Q: What does LAK on r2SCAN geometries give for an O atom (bonded to 1 In, 1 Ga and 1 Zn; 3.77 Å from the defect) at an O vacancy (charge +2; the missing O was bonded to 3 In and 1 Ga; nearest metals Ga at 2.1 Å, In at 2.4 Å, In at 2.4 Å, In at 2.6 Å and In at 3.1 Å) in a-InGaZnO$_4$ (low density, 5.53 g/cc) (remark: such values missed their lab check; a learned potential made the glass)?
A: The C_Q (e²qQ/h) of ¹⁷O is 5.11 MHz.

Task: estimate the DFT (r2SCAN) result for an O atom (bonded to 1 Ga and 2 Zn; 2.95 Å from the defect) at interstitial H (charge -1; as H on metal; nearest metals Zn at 1.6 Å, Zn at 1.8 Å, Zn at 1.9 Å, Zn at 3.3 Å and Zn at 3.4 Å) in amorphous gallium zinc oxide with an atomic Ga:Zn ratio of 1:5 (remark: such values missed their lab check; a learned potential made the glass; usually not the lowest form at this charge).
Answer: C_Q (e²qQ/h) of ¹⁷O 5.03 MHz and quadrupolar asymmetry parameter η$_Q$ 0.18

Task: estimate the DFT (r2SCAN) result for an O atom (bonded to 2 In and 1 Ga; 3.12 Å from the defect) at an O vacancy holding one H (charge +1; as H on metal; the missing O was bonded to 3 In and 1 Ga; nearest metals In at 2.2 Å, In at 2.2 Å, In at 2.3 Å, Ga at 2.4 Å and In at 3.1 Å) in amorphous mixed oxide of indium, gallium and zinc in the atomic proportions 4:1:1 (remark: such values missed their lab check; a learned potential made the glass).
Answer: C_Q (e²qQ/h) of ¹⁷O 4.93 MHz and quadrupolar asymmetry parameter η$_Q$ 0.40

Task: estimate the LAK on r2SCAN geometries result for an O atom (bonded to 3 Ga; 2.85 Å from the defect) at interstitial H (charge +1; as a hydroxyl; nearest metals Ga at 2.4 Å, Ga at 2.5 Å, Ga at 3.0 Å, Ga at 3.3 Å and Ga at 3.4 Å) in Ga$_2$O$_3$ in the amorphous phase (remark: such values missed their lab check; a learned potential made the glass).
Answer: C_Q (e²qQ/h) of ¹⁷O 6.05 MHz

Task: estimate the DFT (r2SCAN) result for an O atom (bonded to 4 Zn; 3.35 Å from the defect) at an O vacancy holding one H (charge +1; as H on metal; the missing O was bonded to 1 Ga and 3 Zn; nearest metals Ga at 1.8 Å, Zn at 1.9 Å, Zn at 2.4 Å, Zn at 3.0 Å and Zn at 3.2 Å) in amorphous gallium zinc oxide with an atomic Ga:Zn ratio of 1:2 (remark: such values missed their lab check; a learned potential made the glass).
Answer: C_Q (e²qQ/h) of ¹⁷O 3.48 MHz and quadrupolar asymmetry parameter η$_Q$ 0.49

Q: What does LAK on r2SCAN geometries give for an O atom (bonded to 2 In and 2 Zn at 1.96 to 2.15 Å) in amorphous indium zinc oxide with an atomic In:Zn ratio of 1:3 (pristine structure from quench run 3) (remark: such values missed their lab check; a learned potential made the glass)?
A: The C_Q (e²qQ/h) of ¹⁷O is 1.96 MHz.

Task: estimate the HSE06 on r2SCAN geometries result for an O atom (bonded to 2 Ga and 1 Zn; 3.45 Å from the defect) at an O vacancy (charge 0; the missing O was bonded to 1 Ga and 2 Zn; nearest metals Ga at 1.4 Å, Zn at 1.6 Å, Zn at 2.2 Å, Ga at 3.1 Å and Ga at 3.5 Å) in amorphous gallium zinc oxide with an atomic Ga:Zn ratio of 1:1 (remark: such values missed their lab check; a learned potential made the glass; the sign means little, as η is near 1).
Answer: C_Q (e²qQ/h) of ¹⁷O 5.13 MHz

Task: estimate the DFT (r2SCAN) result for an O atom (neighbours Zn at 2.00 Å (which has 4 O), In at 2.09 Å (5 O), In at 2.20 Å (5 O), In at 2.45 Å (6 O); 2.23 Å from the defect) at an O vacancy (charge +2; the missing O was bonded to 2 In, 1 Ga and 1 Zn; nearest metals Zn at 2.0 Å, In at 2.3 Å, In at 2.4 Å, Ga at 2.5 Å and Ga at 2.7 Å) in amorphous mixed oxide of indium, gallium and zinc in the atomic proportions 4:2:3 (remark: such values missed their lab check; a learned potential made the glass).
Answer: C_Q (e²qQ/h) of ¹⁷O 2.98 MHz and quadrupolar asymmetry parameter η$_Q$ 0.55